Calculated properties

- monoclinic LiAuI4 (space group P21/c), under biaxial strain of +1.5% in the (001) plane, other dimensions fixed: LAK theoretical minimum vertical band gap 0.902 eV